Calculated properties

crystal & space group & case & functional & E$_f$ [eV] \\
\hline
RhPd$_{12}$Ag$_3$ & #123 & neutral Pd vacancy (V$_{Pd}$) (site 4 of 5), 32-atom host supercell, chemical potentials taken from the elemental phases & PBEsol & 1.5 \\